{"formula": "Si30C10O55H30 supercell representing OSG (SiCOH) with 1 terminal methyl per 3 Si", "case": "one HF molecule", "xc": "transition-state theory on r2SCAN+rVV10", "remark": "not checked against measurements; the glass is a bond-switching model; may hold only below about 10^3 Pa; uncertain by an order of magnitude or more; a real film may be far more permeable; in some cells a lower path may be missing, or the gas only turns or shifts at the saddle", "base-10 logarithm of the dilute-gas permeability P in mol/(m s Pa) at 25 °C, median across 5 cells": -10.5}
{"formula": "CH3CHC(a) → CH2CHC(a) + H(a) on the Si-terminated (10-12) face of TaSi2", "xc": "rev-vdW-DF2", "TS C···H distance (bond cleavage) [Å]": 1.63, "abs(ν_imag) at the TS, rigid slab [cm^-1]": 846, "q_Bader(ads) at the TS [e]": -1.89, "zero-point energy correction to the forward activation energy [eV]": -0.16}
{"formula": "slab model of the monoclinic ZrO2 (110) surface (P21/c, free-standing, 8 cation layers)", "case": "+3% in-plane biaxial strain, unpassivated", "xc": "one-shot HSE06 on r2SCAN+rVV10 orbitals and geometries", "remark": "not checked against measurements; the k-mesh can miss a band edge", "ionization energy averaged over both surfaces [eV]": 6.93, "mean of the top- and bottom-surface EAs [eV]": 1.58, "computed band gap Eg (counting any surface states) [eV]": 5.35}
{"formula": "gas-phase reaction [CuCl]2 → 2 CuCl", "xc": "a collision-limit estimate on ωB97M(2)//PBE0-D3(BJ)", "remark": "not checked against measurements", "upper bound on log10(k∞/s⁻¹) at 200 °C": -8.1, "upper bound on log10(k∞/s⁻¹) at 300 °C": -3.8, "upper bound on log10(k∞/s⁻¹) at 400 °C": -0.8}
{"formula": "(2×1) phase of H-capped Si(001)", "case": "neutral Sn atom on Si's site, cell area 2.36 nm²", "xc": "r2SCAN+rVV10", "Hirshfeld charge of the Sn atom (in the top atomic layer) [e]": 0.17, "Hirshfeld charge of the Sn atom (in the second atomic layer) [e]": 0.08, "Hirshfeld charge of the Sn atom (in the third atomic layer (between the dimer rows)) [e]": 0.09, "Hirshfeld charge of the Sn atom (in the third atomic layer (under a dimer row)) [e]": 0.08, "Hirshfeld charge of the Sn atom (in the fourth atomic layer (between the dimer rows)) [e]": 0.09, "Hirshfeld charge of the Sn atom (in the fourth atomic layer (under a dimer row)) [e]": 0.07}
{"formula": "CH3CH2CH2CH3 adsorbate on the aluminum-terminated (001) face of θ-CuAl2", "xc": "r2SCAN+rVV10//rev-vdW-DF2", "remark": "the same calculation in rev-vdW-DF2 missed its lab check", "adsorption energy E_ads (negative = bound) [eV]": -0.35, "formation energy relative to CH4(g) and H2(g) [eV]": 1.86}
{"formula": "unimolecular decomposition of CrS2(g) to CrS(g) and S(g)", "xc": "r2SCAN-D4//ωB97X-D3(BJ)", "remark": "not checked against measurements", "bond dissociation energy D_0 [eV]": 3.76}
{"formula": "dissociative electron capture by AuF yielding Au⁻ + F in the gas phase", "xc": "PBE0-D3(BJ)//ωB97X-D3(BJ)", "remark": "not checked against measurements", "minimum energy thermochemically required for the reaction at 0 K [eV]": 0.84}